Relaxed structures from a DFT study of Mn on Au's site at the 1/2⟨110⟩ edge dislocation in Au (Fm-3m)

They can include metastable forms and reference structures, such as a clean host or a free molecule. Learned potentials proposed many of the starting structures, and made any amorphous part.

The defect in the dipole's cell (Au743Mn, net moment 4.2 μB), relaxed in PBEsol with the first 506 atoms held:
744
Lattice="45.2454 0 0 0.075 28.1256 2.5003 0 0 10.0012" pbc="T T T"
Au 8.725 1.284 0.74
Au 23.876 1.319 0.722
Au 11.742 1.388 0.701
Au 14.77 1.437 0.68
Au 17.816 1.442 0.676
Au 20.855 1.407 0.688
Au 36.059 7.801 0.727
Au 38.954 7.782 0.73
Au 41.85 7.791 0.73
Au 44.748 7.834 0.726
Au 2.397 7.917 0.72
Au 30.279 7.947 0.721
Au 33.164 7.853 0.723
Au 5.265 8.04 0.729
Au 27.429 8.082 0.746
Au 2.692 1.002 0.824
Au 5.706 1.143 0.784
Au 26.898 1.184 0.766
Au 8.085 8.195 0.786
Au 24.631 8.24 0.828
Au 41.935 0.827 0.868
Au 44.934 0.892 0.854
Au 10.857 8.327 0.906
Au 21.872 8.342 0.965
Au 19.122 8.338 1.106
Au 13.607 8.359 1.054
Au 16.362 8.323 1.15
Au 13.216 3.692 1.431
Au 16.287 3.703 1.404
Au 19.368 3.695 1.414
Au 7.133 3.493 1.539
Au 25.469 3.533 1.517
Au 10.166 3.622 1.484
Au 22.427 3.647 1.46
Au 37.453 3.122 1.637
Au 40.42 3.116 1.639
Au 1.121 3.234 1.616
Au 34.482 3.171 1.627
Au 43.388 3.154 1.634
Au 31.498 3.261 1.604
Au 4.117 3.352 1.584
Au 28.494 3.389 1.567
Au 40.397 10.148 1.553
Au 0.866 10.234 1.57
Au 43.256 10.17 1.56
Au 3.706 10.35 1.588
Au 6.524 10.511 1.628
Au 26.188 10.561 1.65
Au 0.771 17.392 1.59
Au 9.333 10.673 1.691
Au 23.378 10.706 1.72
Au 3.58 17.543 1.659
Au 6.395 17.71 1.705
Au 9.23 17.838 1.727
Au 12.082 17.915 1.736
Au 14.941 17.947 1.742
Au 17.8 17.95 1.741
Au 20.657 17.926 1.733
Au 12.148 10.764 1.77
Au 14.959 10.774 1.836
Au 17.758 10.766 1.849
Au 20.563 10.766 1.799
Au 14.734 5.961 2.128
Au 17.836 5.956 2.11
Au 11.62 5.932 2.216
Au 20.948 5.943 2.174
Au 27.104 5.74 2.337
Au 8.536 5.837 2.303
Au 24.056 5.868 2.272
Au 38.944 5.437 2.425
Au 33.065 5.519 2.405
Au 36.009 5.46 2.419
Au 41.877 5.451 2.424
Au 44.818 5.5 2.414
Au 2.53 5.586 2.391
Au 30.101 5.614 2.378
Au 5.511 5.705 2.356
Au 44.653 12.575 2.41
Au 2.242 12.672 2.435
Au 22.379 27.209 2.439
Au 13.37 27.258 2.431
Au 16.373 27.289 2.425
Au 19.377 27.273 2.427
Au 5.064 12.825 2.466
Au 7.881 12.995 2.504
Au 10.707 13.117 2.546
Au 2.024 19.863 2.49
Au 4.35 26.916 2.527
Au 7.366 27.061 2.485
Au 10.372 27.181 2.451
Au 22.01 13.134 2.558
Au 13.537 13.169 2.586
Au 16.361 13.175 2.608
Au 19.182 13.169 2.596
Au 4.832 20.02 2.564
Au 7.691 20.152 2.58
Au 10.581 20.245 2.574
Au 13.479 20.298 2.568
Au 16.376 20.317 2.565
Au 19.271 20.307 2.564
Au 43.558 26.692 2.604
Au 1.331 26.782 2.569
Au 10.233 1.343 3.22
Au 25.387 1.255 3.243
Au 13.253 1.419 3.188
Au 16.292 1.444 3.176
Au 19.338 1.43 3.18
Au 22.366 1.37 3.203
Au 34.611 7.822 3.225
Au 37.507 7.788 3.229
Au 40.402 7.783 3.231
Au 43.299 7.808 3.229
Au 0.952 7.87 3.223
Au 31.719 7.895 3.221
Au 3.836 7.973 3.221
Au 28.848 8.009 3.228
Au 6.682 8.115 3.25
Au 1.189 0.941 3.341
Au 4.198 1.07 3.305
Au 7.216 1.216 3.263
Au 26.023 8.162 3.279
Au 9.475 8.27 3.34
Au 0.808 15.003 3.265
Au 3.63 15.142 3.306
Au 6.448 15.313 3.343
Au 40.434 0.812 3.369
Au 43.435 0.854 3.363
Au 23.248 8.304 3.393
Au 9.273 15.454 3.371
Au 12.109 15.536 3.394
Au 20.619 15.545 3.396
Au 14.947 15.566 3.411
Au 17.783 15.567 3.412
Au 6.047 22.423 3.434
Au 9.021 22.534 3.402
Au 11.973 22.612 3.381
Au 20.78 22.63 3.375
Au 14.911 22.654 3.371
Au 17.844 22.66 3.369
Au 12.233 8.358 3.48
Au 20.498 8.352 3.541
Au 3.036 22.29 3.481
Au 14.983 8.34 3.616
Au 17.743 8.322 3.647
Au 45.214 22.181 3.556
Au 14.748 3.701 3.913
Au 17.829 3.701 3.905
Au 20.9 3.68 3.934
Au 26.984 3.461 4.044
Au 8.648 3.562 4.013
Au 23.95 3.597 3.988
Au 11.689 3.666 3.956
Au 35.969 3.141 4.133
Au 38.937 3.113 4.139
Au 41.903 3.13 4.138
Au 32.992 3.211 4.118
Au 44.876 3.189 4.128
Au 2.616 3.289 4.102
Au 29.999 3.321 4.088
Au 5.622 3.421 4.063
Au 41.827 10.155 4.056
Au 44.685 10.196 4.064
Au 2.288 10.285 4.078
Au 5.117 10.426 4.105
Au 2.176 17.46 4.127
Au 7.929 10.596 4.157
Au 24.784 10.642 4.183
Au 10.74 10.73 4.23
Au 4.986 17.629 4.186
Au 7.81 17.78 4.218
Au 10.655 17.883 4.233
Au 13.511 17.936 4.24
Au 19.228 17.942 4.238
Au 16.371 17.952 4.243
Au 4.433 24.638 4.248
Au 7.445 24.777 4.207
Au 10.434 24.886 4.177
Au 22.317 24.912 4.167
Au 13.409 24.956 4.161
Au 16.376 24.985 4.156
Au 19.343 24.97 4.157
Au 21.971 10.748 4.261
Au 13.555 10.776 4.307
Au 19.159 10.769 4.331
Au 1.404 24.503 4.301
Au 16.359 10.767 4.351
Au 16.286 5.958 4.608
Au 19.389 5.955 4.633
Au 22.508 5.913 4.725
Au 13.179 5.955 4.667
Au 7.017 5.772 4.833
Au 25.588 5.808 4.809
Au 10.07 5.893 4.764
Au 37.477 5.444 4.924
Au 40.41 5.44 4.926
Au 1.049 5.539 4.904
Au 34.539 5.485 4.914
Au 43.346 5.471 4.921
Au 4.016 5.642 4.875
Au 31.586 5.562 4.893
Au 28.608 5.674 4.86
Au 43.234 12.549 4.899
Au 0.826 12.616 4.923
Au 0.639 19.795 4.93
Au 11.871 27.226 4.939
Au 20.878 27.247 4.931
Au 14.871 27.28 4.927
Au 17.875 27.287 4.926
Au 3.654 12.743 4.95
Au 6.472 12.912 4.985
Au 9.293 13.065 5.025
Au 23.424 13.094 5.036
Au 3.421 19.942 5.036
Au 2.84 26.845 5.049
Au 5.859 26.99 5.006
Au 8.871 27.126 4.967
Au 23.88 27.16 4.952
Au 12.122 13.151 5.067
Au 14.95 13.175 5.101
Au 17.771 13.173 5.106
Au 20.595 13.158 5.079
Au 6.256 20.09 5.077
Au 9.134 20.204 5.078
Au 12.03 20.277 5.071
Au 14.928 20.312 5.066
Au 17.823 20.316 5.064
Au 20.719 20.291 5.065
Au 45.068 26.729 5.089
Au 8.725 1.284 5.741
Au 23.876 1.319 5.722
Au 11.742 1.388 5.702
Au 14.77 1.437 5.68
Au 17.816 1.442 5.676
Au 20.855 1.407 5.689
Au 36.059 7.801 5.728
Au 38.954 7.782 5.73
Au 41.85 7.791 5.731
Au 44.748 7.834 5.727
Au 2.397 7.917 5.721
Au 30.279 7.947 5.722
Au 33.164 7.853 5.723
Au 5.265 8.04 5.729
Au 27.429 8.082 5.746
Au 44.638 14.96 5.743
Au 2.692 1.002 5.825
Au 5.706 1.143 5.785
Au 26.898 1.184 5.767
Au 8.085 8.195 5.787
Au 24.631 8.24 5.829
Au 2.22 15.065 5.786
Au 5.039 15.228 5.826
Au 41.935 0.827 5.868
Au 44.934 0.892 5.855
Au 10.857 8.327 5.907
Au 7.859 15.39 5.858
Au 10.69 15.503 5.884
Au 22.037 15.52 5.884
Au 13.528 15.556 5.904
Au 16.365 15.569 5.914
Au 19.2 15.56 5.907
Au 7.538 22.482 5.917
Au 10.499 22.578 5.89
Au 13.443 22.638 5.875
Au 19.311 22.649 5.871
Au 22.252 22.601 5.881
Au 16.378 22.661 5.87
Au 21.872 8.342 5.966
Au 1.511 22.229 6.014
Au 4.548 22.358 5.955
Au 19.122 8.338 6.106
Au 13.607 8.359 6.054
Au 16.362 8.323 6.15
Au 13.216 3.692 6.431
Au 16.287 3.703 6.404
Au 19.368 3.695 6.415
Au 7.133 3.493 6.54
Au 25.469 3.533 6.517
Au 10.166 3.622 6.485
Au 22.427 3.648 6.46
Au 37.453 3.122 6.637
Au 40.42 3.116 6.64
Au 1.121 3.234 6.617
Au 34.482 3.171 6.628
Au 43.388 3.154 6.635
Au 31.498 3.261 6.605
Au 4.117 3.352 6.585
Au 28.494 3.389 6.568
Au 40.397 10.148 6.554
Au 0.866 10.234 6.57
Au 43.256 10.17 6.56
Au 3.706 10.35 6.589
Au 6.524 10.511 6.628
Au 26.188 10.561 6.65
Au 0.771 17.392 6.591
Au 9.333 10.673 6.692
Au 23.378 10.706 6.721
Au 3.58 17.543 6.66
Au 6.395 17.71 6.705
Au 9.23 17.838 6.727
Au 12.082 17.915 6.737
Au 14.941 17.947 6.742
Au 17.8 17.95 6.742
Au 20.657 17.926 6.733
Au 5.942 24.71 6.727
Au 8.942 24.836 6.69
Au 11.923 24.926 6.667
Au 20.829 24.947 6.661
Au 14.893 24.976 6.658
Au 17.859 24.983 6.656
Au 12.148 10.764 6.77
Au 14.959 10.774 6.837
Au 17.758 10.766 6.85
Au 20.563 10.766 6.8
Au 45.129 24.45 6.829
Au 2.92 24.567 6.774
Au 14.734 5.961 7.129
Au 17.836 5.956 7.11
Au 11.62 5.933 7.217
Au 20.948 5.943 7.175
Au 27.104 5.74 7.338
Au 8.536 5.837 7.304
Au 24.056 5.868 7.272
Au 38.944 5.437 7.426
Au 33.065 5.519 7.405
Au 36.009 5.46 7.42
Au 41.877 5.451 7.425
Au 44.818 5.5 7.414
Au 2.53 5.586 7.392
Au 30.101 5.614 7.378
Au 5.511 5.705 7.356
Au 44.653 12.575 7.411
Au 2.242 12.672 7.436
Au 22.379 27.209 7.44
Au 13.37 27.258 7.432
Au 16.373 27.289 7.426
Au 19.377 27.273 7.427
Au 5.064 12.825 7.467
Au 7.881 12.995 7.505
Au 10.707 13.117 7.547
Au 2.024 19.863 7.491
Au 4.35 26.916 7.527
Au 7.366 27.061 7.486
Au 10.372 27.181 7.452
Au 22.01 13.134 7.559
Au 13.537 13.169 7.587
Au 16.361 13.175 7.608
Au 19.182 13.169 7.597
Au 4.832 20.02 7.564
Au 7.691 20.152 7.581
Au 10.581 20.245 7.575
Au 13.479 20.298 7.568
Au 16.376 20.317 7.565
Au 19.271 20.307 7.565
Au 43.558 26.692 7.604
Au 1.331 26.782 7.57
Au 10.233 1.343 8.22
Au 25.387 1.255 8.244
Au 13.253 1.419 8.188
Au 16.292 1.444 8.177
Au 19.338 1.43 8.18
Au 22.366 1.37 8.203
Au 34.611 7.822 8.226
Au 37.507 7.788 8.23
Au 40.402 7.783 8.231
Au 43.299 7.808 8.229
Au 0.952 7.87 8.224
Au 31.719 7.895 8.221
Au 3.836 7.973 8.222
Au 28.848 8.009 8.229
Au 1.189 0.941 8.341
Au 4.198 1.07 8.306
Au 7.216 1.216 8.263
Au 6.682 8.115 8.25
Au 26.023 8.162 8.279
Au 9.475 8.27 8.34
Au 0.808 15.003 8.265
Au 3.63 15.142 8.307
Au 6.448 15.313 8.344
Au 40.434 0.812 8.37
Au 43.435 0.854 8.364
Au 23.248 8.304 8.393
Au 9.273 15.454 8.372
Au 12.109 15.536 8.395
Au 20.619 15.545 8.397
Au 14.947 15.566 8.411
Au 17.783 15.567 8.413
Au 6.047 22.423 8.435
Au 9.021 22.534 8.402
Au 11.973 22.612 8.381
Au 20.78 22.63 8.375
Au 14.911 22.654 8.372
Au 17.844 22.66 8.37
Au 12.233 8.358 8.481
Au 20.498 8.352 8.541
Au 3.036 22.29 8.481
Au 14.983 8.34 8.616
Au 17.743 8.322 8.647
Au 45.214 22.181 8.557
Au 14.749 3.701 8.913
Au 17.829 3.701 8.905
Au 20.9 3.68 8.934
Au 26.984 3.461 9.044
Au 8.648 3.562 9.013
Au 23.95 3.597 8.989
Au 11.689 3.666 8.957
Au 35.969 3.141 9.134
Au 38.937 3.113 9.139
Au 41.903 3.13 9.139
Au 32.992 3.211 9.118
Au 44.876 3.189 9.128
Au 2.616 3.289 9.102
Au 29.999 3.321 9.088
Au 5.622 3.421 9.064
Au 41.827 10.155 9.056
Au 44.685 10.196 9.065
Au 2.288 10.285 9.078
Au 5.117 10.426 9.106
Au 2.176 17.46 9.128
Au 7.928 10.596 9.157
Au 24.784 10.642 9.183
Au 10.74 10.73 9.23
Au 4.986 17.629 9.186
Au 7.81 17.78 9.219
Au 10.655 17.883 9.233
Au 13.511 17.936 9.24
Au 19.228 17.942 9.238
Au 16.371 17.952 9.243
Au 4.433 24.638 9.249
Au 7.445 24.777 9.207
Au 10.434 24.886 9.177
Au 22.317 24.912 9.168
Au 13.409 24.956 9.161
Au 16.376 24.985 9.156
Au 19.343 24.97 9.158
Au 21.971 10.748 9.261
Au 13.555 10.776 9.308
Au 19.159 10.769 9.332
Au 1.404 24.503 9.301
Au 16.359 10.767 9.352
Au 16.286 5.958 9.609
Au 19.389 5.955 9.633
Au 22.508 5.913 9.726
Au 13.179 5.955 9.667
Au 7.017 5.772 9.833
Au 25.588 5.808 9.81
Au 10.07 5.893 9.765
Au 37.477 5.444 9.924
Au 40.41 5.44 9.926
Au 1.049 5.539 9.905
Au 34.539 5.485 9.914
Au 43.346 5.471 9.921
Au 4.016 5.642 9.875
Au 31.586 5.562 9.893
Au 28.608 5.674 9.86
Au 43.234 12.549 9.9
Au 0.826 12.616 9.923
Au 0.639 19.795 9.93
Au 11.871 27.226 9.94
Au 20.878 27.247 9.932
Au 14.871 27.28 9.928
Au 17.875 27.287 9.926
Au 3.654 12.743 9.951
Au 6.472 12.912 9.985
Au 9.293 13.065 10.026
Au 23.424 13.094 10.037
Au 3.421 19.942 10.036
Au 2.84 26.845 10.049
Au 5.859 26.99 10.006
Au 8.871 27.126 9.967
Au 23.88 27.16 9.953
Au 12.122 13.151 10.068
Au 14.95 13.175 10.101
Au 17.771 13.173 10.107
Au 20.595 13.158 10.08
Au 6.256 20.09 10.078
Au 9.134 20.204 10.079
Au 12.03 20.277 10.071
Au 14.928 20.312 10.066
Au 17.823 20.316 10.065
Au 20.719 20.291 10.066
Au 45.068 26.729 10.089
Au 44.638 14.96 10.743
Au 2.22 15.065 10.787
Au 5.039 15.228 10.826
Au 7.859 15.39 10.859
Au 10.69 15.503 10.884
Au 22.037 15.52 10.884
Au 13.528 15.556 10.905
Au 16.365 15.569 10.915
Au 19.2 15.56 10.907
Au 7.538 22.482 10.917
Au 10.499 22.578 10.89
Au 13.443 22.638 10.875
Au 19.311 22.649 10.872
Au 22.252 22.601 10.882
Au 16.378 22.661 10.87
Au 1.511 22.229 11.014
Au 4.548 22.358 10.956
Au 5.941 24.71 11.727
Au 8.942 24.836 11.691
Au 11.923 24.926 11.668
Au 20.829 24.947 11.661
Au 14.893 24.976 11.658
Au 17.859 24.983 11.656
Au 45.129 24.45 11.829
Au 2.92 24.567 11.774
Au 32.927 0.914 0.845
Au 29.92 1.034 0.809
Au 35.926 0.837 0.865
Au 38.929 0.807 0.868
Au 34.682 10.19 1.561
Au 37.538 10.155 1.553
Au 31.835 10.267 1.575
Au 29.003 10.395 1.602
Au 31.986 17.472 1.592
Au 29.171 17.595 1.654
Au 26.351 17.75 1.698
Au 23.511 17.863 1.719
Au 38.99 19.779 2.143
Au 41.754 19.745 2.214
Au 36.19 19.768 2.215
Au 38.978 12.531 2.38
Au 41.814 12.536 2.389
Au 33.307 12.607 2.413
Au 36.142 12.551 2.39
Au 30.478 12.719 2.44
Mn 33.498 19.749 2.363
Au 44.506 19.749 2.359
Au 27.657 12.875 2.474
Au 24.838 13.035 2.514
Au 30.785 19.917 2.49
Au 28.403 26.956 2.511
Au 25.386 27.099 2.469
Au 27.926 20.06 2.554
Au 25.056 20.183 2.57
Au 22.166 20.264 2.567
Au 34.446 26.705 2.598
Au 37.469 26.656 2.615
Au 40.523 26.657 2.618
Au 31.43 26.805 2.557
Au 37.575 14.931 3.188
Au 40.396 14.923 3.191
Au 43.222 14.935 3.221
Au 34.749 14.963 3.219
Au 31.424 0.971 3.329
Au 28.409 1.109 3.289
Au 31.925 15.051 3.261
Au 29.102 15.188 3.303
Au 26.284 15.356 3.341
Au 37.428 0.817 3.367
Au 34.425 0.872 3.356
Au 23.455 15.481 3.37
Au 26.699 22.458 3.417
Au 23.73 22.562 3.391
Au 32.799 22.144 3.525
Au 29.702 22.325 3.463
Au 35.879 22.158 3.634
Au 38.993 22.144 3.691
Au 42.1 22.137 3.653
Au 38.993 17.335 3.94
Au 36.197 17.331 3.975
Au 41.795 17.32 3.975
Au 33.383 17.4 4.029
Au 38.968 10.148 4.052
Au 33.257 10.221 4.067
Au 36.11 10.167 4.056
Au 30.416 10.324 4.086
Au 27.594 10.475 4.123
Au 44.608 17.346 4.05
Au 30.564 17.498 4.123
Au 27.758 17.673 4.179
Au 24.93 17.813 4.21
Au 22.084 17.901 4.228
Au 28.318 24.677 4.232
Au 25.307 24.812 4.192
Au 34.38 24.426 4.35
Au 31.355 24.52 4.279
Au 37.448 24.398 4.384
Au 40.538 24.396 4.39
Au 43.605 24.415 4.355
Au 34.852 19.76 4.737
Au 37.61 19.776 4.651
Au 40.374 19.768 4.661
Au 43.129 19.735 4.784
Au 37.56 12.537 4.883
Au 40.396 12.53 4.883
Au 34.724 12.57 4.9
Au 31.891 12.652 4.925
Au 32.128 19.815 4.914
Au 29.066 12.788 4.957
Au 26.248 12.96 4.994
Au 29.339 19.982 5.023
Au 29.916 26.88 5.032
Au 26.894 27.029 4.989
Au 26.499 20.126 5.068
Au 23.616 20.229 5.069
Au 32.932 26.75 5.079
Au 35.954 26.676 5.112
Au 38.997 26.653 5.118
Au 42.044 26.668 5.114
Au 36.162 14.937 5.703
Au 38.985 14.926 5.686
Au 41.808 14.924 5.703
Au 33.336 14.988 5.741
Au 32.926 0.914 5.848
Au 29.918 1.037 5.811
Au 30.512 15.103 5.785
Au 27.695 15.275 5.824
Au 35.925 0.837 5.865
Au 38.93 0.809 5.87
Au 24.871 15.426 5.857
Au 28.197 22.394 5.939
Au 25.212 22.515 5.904
Au 31.238 22.252 5.982
Au 34.349 22.164 6.109
Au 43.658 22.15 6.108
Au 37.44 22.144 6.18
Au 40.544 22.138 6.18
Au 37.594 17.335 6.45
Au 40.391 17.327 6.45
Au 34.785 17.347 6.5
Au 43.2 17.324 6.511
Au 34.682 10.187 6.561
Au 37.539 10.153 6.554
Au 31.834 10.264 6.575
Au 29.002 10.393 6.603
Au 31.973 17.425 6.583
Au 29.166 17.589 6.656
Au 26.348 17.748 6.697
Au 23.51 17.863 6.721
Au 26.81 24.748 6.711
Au 23.81 24.867 6.678
Au 32.865 24.469 6.816
Au 29.835 24.599 6.751
Au 35.919 24.409 6.879
Au 38.995 24.397 6.892
Au 42.074 24.399 6.877
Au 38.991 19.779 7.14
Au 41.752 19.745 7.214
Au 36.237 19.756 7.205
Au 36.142 12.546 7.39
Au 38.978 12.531 7.381
Au 41.815 12.536 7.39
Au 33.306 12.598 7.414
Au 30.477 12.711 7.442
Au 44.504 19.75 7.36
Au 33.495 19.769 7.358
Au 27.657 12.875 7.476
Au 24.838 13.035 7.515
Au 30.735 19.9 7.495
Au 28.408 26.954 7.509
Au 25.386 27.099 7.47
Au 27.926 20.059 7.558
Au 25.06 20.183 7.57
Au 22.169 20.265 7.568
Au 34.44 26.709 7.597
Au 37.476 26.662 7.617
Au 40.523 26.656 7.618
Au 31.424 26.813 7.558
Au 37.575 14.927 8.191
Au 40.395 14.923 8.191
Au 43.222 14.935 8.223
Au 34.749 14.953 8.221
Au 31.426 0.969 8.331
Au 28.41 1.109 8.29
Au 31.922 15.037 8.265
Au 29.103 15.189 8.307
Au 26.284 15.357 8.342
Au 37.426 0.815 8.368
Au 34.427 0.87 8.358
Au 23.456 15.481 8.371
Au 26.702 22.46 8.421
Au 23.729 22.562 8.391
Au 32.759 22.2 8.531
Au 29.711 22.327 8.461
Au 35.885 22.139 8.664
Au 38.998 22.141 8.688
Au 42.097 22.137 8.652
Au 38.992 17.333 8.942
Au 36.19 17.329 8.97
Au 41.793 17.321 8.975
Au 33.377 17.368 9.042
Au 38.969 10.147 9.053
Au 33.256 10.219 9.07
Au 36.109 10.166 9.058
Au 30.417 10.323 9.088
Au 27.594 10.475 9.123
Au 44.608 17.347 9.051
Au 30.571 17.508 9.126
Au 27.76 17.673 9.18
Au 24.933 17.813 9.212
Au 22.085 17.901 9.228
Au 28.32 24.677 9.23
Au 25.306 24.812 9.193
Au 34.384 24.42 9.348
Au 31.347 24.537 9.286
Au 37.453 24.397 9.387
Au 40.537 24.396 9.391
Au 43.604 24.415 9.355
Au 37.609 19.77 9.668
Au 40.372 19.767 9.662
Au 34.857 19.732 9.8
Au 43.127 19.735 9.785
Au 37.561 12.534 9.883
Au 40.396 12.531 9.884
Au 34.724 12.573 9.902
Au 31.891 12.655 9.929
Au 29.066 12.79 9.958
Au 26.249 12.96 9.995
Au 32.139 19.838 9.973
Au 29.344 19.985 10.041
Au 29.916 26.882 10.036
Au 26.895 27.029 9.988
Au 26.499 20.127 10.067
Au 23.617 20.229 10.07
Au 32.937 26.748 10.083
Au 35.952 26.674 10.108
Au 38.998 26.654 10.12
Au 42.044 26.668 10.114
Au 36.162 14.941 10.704
Au 38.983 14.927 10.687
Au 41.807 14.925 10.704
Au 33.336 15.002 10.747
Au 30.514 15.117 10.787
Au 27.695 15.276 10.825
Au 24.872 15.426 10.857
Au 28.201 22.397 10.939
Au 25.21 22.515 10.903
Au 31.237 22.275 11.001
Au 34.297 22.108 11.113
Au 43.656 22.15 11.107
Au 37.458 22.141 11.18
Au 40.547 22.138 11.184
Au 37.587 17.342 11.448
Au 40.389 17.329 11.452
Au 43.198 17.324 11.51
Au 34.776 17.378 11.516
Au 26.809 24.749 11.71
Au 23.81 24.867 11.679
Au 32.881 24.46 11.826
Au 29.83 24.606 11.76
Au 35.907 24.396 11.858
Au 38.996 24.398 11.895
Au 42.075 24.4 11.878
